compound; space group; case; functional; remark; result
α-cristobalite SiO₂(101) with a single-silanol density of 4.9 nm⁻²; -; reaction O-H* + B(OiPr)3 → O-B(OiPr)2* + iPrOH (first ligand exchange), calculated in a cell of 1.63 square nanometers; r2SCAN+rVV10; -; "pre-reaction HOMO level of the slab relative to E_vac -8.31 eV; energy of the slab's lowest unoccupied state relative to the vacuum level before reaction -1.59 eV; outward dipole moment of the cell at the transition state relative to the unreacted surface 0.44 e Å"
In-Ga-Zn oxide (amorphous, 1:2:1 metal atomic ratio); -; "O atom (bonded to 2 Ga and 2 Zn; 3.10 Å from the defect) at an O vacancy (charge 0; the missing O was bonded to 1 In and 2 Ga; nearest metals Ga at 1.6 Å, In at 1.9 Å, Ga at 2.4 Å, Zn at 2.8 Å and In at 3.6 Å)"; r2SCAN; "such values missed their lab check; a learned potential made the glass"; "¹⁷O quadrupolar coupling constant C_Q -1.52 MHz; asymmetry η_Q of the quadrupole coupling tensor 0.45"
wurtzite zinc monoxide; P6₃mc; F substitutional on O neighboring a vacant Zn site (F_{O}–Va_{Zn}), spin-polarized, total moment 2 μB at charge state +1 and 1 μB at charge state 0; DD-r2SCAN; such values missed their lab check; PL FWHM (0 K, electron capture, initial charge +1) 0.44 eV
dinickel silicide (Ni₂Si); Pnma; freestanding 0.92 nm thick membrane with (010) surface orientation, made, number of atomic layers N = 5; r2SCAN; this method missed its lab check on elements' work functions; WF 4.98 eV
otherwise clean Ge(001)-(2×1) surface; -; "reaction AsHC(CH3)3* → AsH* + H* + CH2C(CH3)2(g) (β-hydride elimination; the group's β H atom goes to a surface Ge atom that is two bonds from its site) at the two atoms of one dimer (Ge-AsHC(CH3)3 and Ge-H), cell cross-section 2.56 nm² parallel to the surface"; HSE06-D3(BJ)//r2SCAN+rVV10; not checked against measurements; "reaction energy to the separated products 1.52 eV; reaction energy to the adsorbed products, before desorption 1.03 eV; ΔE_des of the gaseous product 0.48 eV"
N₂ on Ir(111) with 7.8 preadsorbed Cl atoms per nm²; -; 1.03 nm² of surface per periodic cell; optB88-vdW//rev-vdW-DF2; "the same calculation in rev-vdW-DF2 missed its lab check on clean surfaces; the layer rearranges into a higher form than its reference, and a lower one may exist; the search may have missed a lower arrangement of the layer"; "ΔE_ads (negative for stable adsorption) -0.28 eV; change in adsorbate binding energy from the clean surface (positive = weakened, negative = strengthened) 0.32 eV"
reaction Ni(dmap)2* → Ni(CH3N(CH3)CHCH(CH3)O)(dmap)* + H* on Ni/Si-terminated NiSi(111) precovered with 7.8 Ni per nm²; -; 1.54 nm² cell, dmap: 1-dimethylamino-2-propoxide; r2SCAN+rVV10//rev-vdW-DF2; the same calculation in rev-vdW-DF2 missed its lab check on clean surfaces' barriers; "activation energy from the adsorbed reactant 1.45 eV; TS energy vs. gas-phase reactant -2.18 eV"
wurtzite aluminium nitride; -; Ca substitutional on Al (Ca_{Al}), charge 0, spin 1/2, about Cs symmetry, nucleus: Al with 4 N at 1.87 to 1.90 Å, 4.53 Å from the atom with the most spin, mean of 2 alike; HSE06; the isotropic part lacks core polarization; "a_iso(²⁷Al) 2.38 MHz; ²⁷Al anisotropic hyperfine constant b (A∥ = a + 2b) 1.63 MHz"
O_i near the a-HfO₂/a-Al₂O₃ interface; -; 5.5 Å from interface 1 in a-Al₂O₃, coordinated by 1 Al and 1 O in the +1 charge state and by 3 Al in the -2 charge state; HSE06; "one site in one model; this method missed its lab check; includes rebonding"; "charge transition level above the a-HfO₂ VBM for +1 → 0, at the fixed geometry of the initial charge state 3.35 eV; relaxation energy after the vertical transition from charge +1 to 0 2.29 eV; 1D configuration coordinate offset ΔQ, charge states +1/0 5.6 amu^½ Å"
amorphous InGaZnO₄ capped with amorphous SiO₂ (model no. 2); -; "O atom (bonded to 1 Zn at 2.03 Å and 2 In at 2.09 to 2.10 Å; 2.6 Å from the defect's centre; 3.1 Å into the amorphous InGaZnO4 from the interface) at a Ga vacancy with added H (charge 0; 1.3 Å into the amorphous InGaZnO4 from the interface) in a stack"; r2SCAN ΔSCF on HSE06 geometries; "atoms' shifts narrowly missed their lab check; one small model of the interface; includes a wider rearrangement of the stack; atoms move off their sites"; O 1s core-level shift relative to the same atom in the defect-free structure -0.31 eV
O vacancy with added NH near the interface of amorphous HfO₂ on amorphous InGa₃Zn₂O₈; -; at a depth of 0.2 Å in amorphous HfO₂ from interface 1; r2SCAN; "one site in one model; includes a wider rearrangement of the stack; a lower structure may be missing; the passivant doesn't stay bonded at the defect; not checked against measurements"; E_bind(NH) (relative to the isolated radical, Fermi energy at the VBM of amorphous InGa₃Zn₂O₈, positive if exothermic) 7.52 eV
loss of one F atom from adsorbed SiF₂I to the surface, forming SiFI* and F*, on Si-terminated Mo₅Si₃(110); -; -; optB88-vdW//rev-vdW-DF2; the same calculation in rev-vdW-DF2 missed its lab check; activation energy from the adsorbed reactant 0.60 eV
initially bare amorphous InGaZnO4, after adsorbing 3.4 HCl per nm²; -; removal of one surface atom as ZnCl2(g), 1.16 nm² cell; rev-vdW-DF2//r2SCAN+rVV10; "not checked against measurements; a rebuilt layer, which a real surface needn't reach; an upper bound; one patch of a glass that a learned potential made"; minimum removal energy over the sites sampled, any ligands coming from the surface 3.49 eV
reaction Ru(tmm)(CO)3* → Ru(tmm)(CO)2* + CO* on Ru(10-15) precovered with 11.8 H per nm²; -; 1.69 nm² cell, tmm: trimethylenemethane; harmonic transition-state theory on optB88-vdW//rev-vdW-DF2; "the same calculation in rev-vdW-DF2 missed its lab check on clean surfaces' barriers; a ligand is bound by another atom than usual; may be too fast, as any rise to the separated fragments isn't counted"; "log10 of the forward rate constant in s⁻¹ at 200 °C 12.9; log10 of the forward rate constant in s⁻¹ at 300 °C 12.9; log10 of the forward rate constant in s⁻¹ at 400 °C 12.9"
initially bare GaAs(110), after adsorbing 8.9 O per nm²; -; reaction H2O(g) → O(surface) + H2(g), 1.35 nm² cell; HSE06//r2SCAN+rVV10; "r2SCAN+rVV10 missed its lab check on metals; a rebuilt layer, which a real surface needn't reach"; mean reaction energy between zero coverage and this coverage 0.23 eV
hexagonal lanthanum sesquioxide; P3̄m1; Si substitutional on La neighboring a Si substitutional on La (Si_{La}–Si_{La}), charge 0, C1 but nearly Cs symmetry, local vibrational mode: the 4th highest of 6; r2SCAN; its lab check passed, but had no case like this; "harmonic vibrational frequency 775 1/cm; harmonic LVM frequency (²⁸Si → ³⁰Si at both defect Si atoms) 770 1/cm"
Zr replacing Si near the interface of (100)-oriented orthorhombic Hf₀.₅Zr₀.₅O₂ on amorphous SiO₂; -; 1.5 Å deep in the a-SiO₂ layer measured from interface 1, bonded to 4 O; HSE06; one site in one model; "integrated spin density in charge state -2 0.00 μB; shortest interatomic distance from the Zr atom to a bonded neighbour, O, charge state -2 1.908 Å; IAO charge of the Zr atom, charge state -2 1.52 e"
bare Ti(0001) substrate; -; ordered monolayer of the amine C18H39N (R-NH2 → RNH2*, R = octadecyl), Γ = 3.85 molecules nm⁻², 2/cell; r2SCAN+rVV10 on rev-vdW-DF2 geometries; "not checked against measurements; r2SCAN+rVV10's magnetism here may be an artefact; without spin, though the layer may be magnetic"; average reaction energy per adsorbate (uncoated surface and gas as reference, negative = favourable) -2.78 eV
monoclinic hafnium(IV) oxide; -; N substitutional on O neighboring a Ta substitutional on Hf (N_{O}–Ta_{Hf}), on O bonded to 4 Hf at 2.20 Å on average, magnetization 0 μB per cell at charge 0 and 1 μB per cell at charge -1; r2SCAN; such energies were too low in their lab check; vertical optical ionization energy, electron to the conduction band, initial charge state -1 1.02 eV
zinc-blende cadmium(II) telluride; F4̄3m; Os substitutional on Cd (Os_{Cd}), spin-polarized, total moment 2 μB at charge state 0 and 3 μB at charge state -1; HSE06; "the spin is unsure; a lower electronic state was found; such values missed their lab check"; photoluminescence linewidth at 0 K for recombination of a valence-band hole with the defect in charge state -1 0.11 eV
single Hf atom adsorbed at a close-packed step of Nb(110); -; -; transition-state theory on PBEsol; the same calculation in r2SCAN+rVV10 missed its lab check on barriers; "k_edge per path for hopping along the step foot (T = 25 °C) 2.1e+06 s⁻¹; k_edge per path for hopping along the step foot (T = 100 °C) 3.1e+07 s⁻¹; k_edge per path for hopping along the step foot (T = 250 °C) 7.1e+08 s⁻¹; k_edge per path for hopping along the step foot (T = 400 °C) 4e+09 s⁻¹"
isolated Zr atom on a single MoSe₂ layer; -; -; r2SCAN+rVV10; "this method missed its lab check on metal adatoms; the adatom is metastable, as it's lower once it enters or rearranges the surface"; adsorption energy relative to the free atom (negative = bound) -2.362 eV
SiH₄ on Si-terminated tetragonal MoSi₂(112) with 6.5 preadsorbed I atoms per nm²; -; 1.24 nm² of surface per periodic cell; r2SCAN+rVV10//rev-vdW-DF2; "the same calculation in rev-vdW-DF2 missed its lab check on clean surfaces; the surface itself rearranges; the layer has a lower arrangement that the search missed"; "ΔE_ads (negative for stable adsorption) -0.28 eV; change in adsorbate binding energy from the clean surface (positive = weakened, negative = strengthened) -0.05 eV"
rutile (titanium(IV) oxide); -; Ga substitutional on Ti neighboring a vacant O site (Ga_{Ti}–Va_{O}), charge 0, spin 1/2, about C1 symmetry, nucleus: Ti with 6 O at 1.84 to 2.06 Å, 2.82 Å from the atom with the most spin; r2SCAN on HSE06 geometries; the defect's images may have set the spin's place; Voronoi atomic spin population ρ 0.117 electrons